Simulation summary

Task: estimate the PBEsol result for the antipolar Pbca phase of Hf0.5Zr0.5O2 with Sc substituted on 6.25% of the cation sites and 1.56% of the O sites vacant for charge compensation (epitaxial constraint: polar phase (001), biaxial strain +3%, orientation of lowest energy for this phase, 1 SQS, Hf15Zr15Sc2O63) (remark: not checked against measurements).
Answer: smallest pseudocubic lattice constant 4.890 angstrom, pseudocubic lattice parameter b_pc, with a_pc ≤ b_pc ≤ c_pc 5.185 angstrom and longest edge of the pseudocubic cell 5.390 angstrom

Task: estimate the r²SCAN+rVV10 result for the polar Pca2₁ phase of ZrO2 with 6.25 cat.% Ti (epitaxial constraint: polar phase (001), biaxial strain -1%, orientation of lowest energy for this phase, 1 SQS, Zr30Ti2O64) (remark: not checked against measurements).
Answer: smallest pseudocubic lattice constant 4.990 angstrom, pseudocubic lattice parameter b_pc, with a_pc ≤ b_pc ≤ c_pc 5.098 angstrom and longest edge of the pseudocubic cell 5.212 angstrom

Q: What does PBEsol give for tetragonal (P42/nmc) Hf0.5Zr0.5O2 with La on 3.12% of the cation sites, Sc on 3.12% of the cation sites and compensating vacancies on 1.56% of the O sites (stress-free, one quasi-random Hf15Zr15LaScO63 cell) (remark: not checked against measurements; the tetragonal cell is distorted, and is tetragonal only on average)?
A: The smallest pseudocubic lattice constant is 5.088 angstrom, the pseudocubic lattice parameter b_pc, with a_pc ≤ b_pc ≤ c_pc is 5.092 angstrom and the longest edge of the pseudocubic cell is 5.178 angstrom.

Task: estimate the LDA result for tetragonal (P42/nmc) HfO2 with La on 6.25% of the cation sites, Al on 6.25% of the cation sites and compensating vacancies on 3.12% of the O sites (stress-free, one quasi-random Hf28La2Al2O62 cell) (remark: not checked against measurements; the tetragonal cell is distorted, and is tetragonal only on average).
Answer: smallest pseudocubic lattice constant 5.035 angstrom, pseudocubic lattice parameter b_pc, with a_pc ≤ b_pc ≤ c_pc 5.043 angstrom and longest edge of the pseudocubic cell 5.088 angstrom

Q: What does HSE06 give for Hf0.5Zr0.5O2 in the tetragonal P42/nmc structure with Lu replacing 6.25% of the cations, charge-balanced by vacancies on 1.56% of the O sites (unstressed, disorder represented by a single Hf15Zr15Lu2O63 quasirandom cell) (remark: not checked against measurements)?
A: The smallest pseudocubic lattice constant is 5.079 angstrom, the pseudocubic lattice parameter b_pc, with a_pc ≤ b_pc ≤ c_pc is 5.084 angstrom and the longest edge of the pseudocubic cell is 5.170 angstrom.

Task: estimate the r²SCAN+rVV10 result for tetragonal (P42/nmc) ZrO2 with La on 6.25% of the cation sites and H on 3.12% of the anion sites (stress-free, one quasi-random Zr30La2O62H2 cell) (remark: not checked against measurements).
Answer: smallest pseudocubic lattice constant 5.112 angstrom, pseudocubic lattice parameter b_pc, with a_pc ≤ b_pc ≤ c_pc 5.126 angstrom and longest edge of the pseudocubic cell 5.225 angstrom

Q: What does PBEsol give for Ce-doped antipolar orthorhombic Pbca HfO2 with 6.25% of the cation sites occupied by Ce (epitaxial constraint: polar phase (111), biaxial strain +3%, orientation of lowest energy for this phase, 1 SQS, Hf30Ce2O64) (remark: not checked against measurements)?
A: The smallest pseudocubic lattice constant is 5.101 angstrom, the pseudocubic lattice parameter b_pc, with a_pc ≤ b_pc ≤ c_pc is 5.125 angstrom and the longest edge of the pseudocubic cell is 5.297 angstrom.

Task: estimate the LDA result for ZrO2 in the tetragonal P42/nmc structure with Lu replacing 6.25% of the cations, charge-balanced by vacancies on 1.56% of the O sites (unstressed, disorder represented by a single Zr30Lu2O63 quasirandom cell) (remark: not checked against measurements).
Answer: smallest pseudocubic lattice constant 5.040 angstrom, pseudocubic lattice parameter b_pc, with a_pc ≤ b_pc ≤ c_pc 5.045 angstrom and longest edge of the pseudocubic cell 5.093 angstrom

Task: estimate the r²SCAN+rVV10 result for the antipolar Pbca phase of Hf0.5Zr0.5O2 with 6.25% of the cations replaced by Gd, another 6.25% by Ga and 3.12% of the O atoms removed for charge compensation (unstressed, disorder represented by a single Hf14Zr14Gd2Ga2O62 quasirandom cell) (remark: not checked against measurements).
Answer: smallest pseudocubic lattice constant 5.034 angstrom, pseudocubic lattice parameter b_pc, with a_pc ≤ b_pc ≤ c_pc 5.096 angstrom and longest edge of the pseudocubic cell 5.237 angstrom

Q: What does r²SCAN give for HfO2 in the tetragonal P42/nmc phase with 18.8% germanium substitution on the cation sublattice (unstressed, disorder represented by a single Hf26Ge6O64 quasirandom cell) (remark: not checked against measurements; the tetragonal cell is distorted, and is tetragonal only on average)?
A: The smallest pseudocubic lattice constant is 4.982 angstrom, the pseudocubic lattice parameter b_pc, with a_pc ≤ b_pc ≤ c_pc is 5.038 angstrom and the longest edge of the pseudocubic cell is 5.279 angstrom.

Q: What does HSE06 give for the P21/c monoclinic phase of Hf0.5Zr0.5O2 with In dopants at 12.5% of cation sites and charge-neutralizing O vacancies at 3.12% of sites (unstressed, disorder represented by a single Hf14Zr14In4O62 quasirandom cell) (remark: not checked against measurements)?
A: The smallest pseudocubic lattice constant is 5.166 angstrom, the pseudocubic lattice parameter b_pc, with a_pc ≤ b_pc ≤ c_pc is 5.179 angstrom and the longest edge of the pseudocubic cell is 5.326 angstrom.

Q: What does PBEsol give for Hf0.5Zr0.5O2 in the orthorhombic Pbcn structure with 6.25% C substitution on the cation sublattice (unstressed, disorder represented by a single Hf15Zr15C2O64 quasirandom cell) (remark: not checked against measurements)?
A: The smallest pseudocubic lattice constant is 4.893 angstrom, the pseudocubic lattice parameter b_pc, with a_pc ≤ b_pc ≤ c_pc is 5.222 angstrom and the longest edge of the pseudocubic cell is 5.738 angstrom.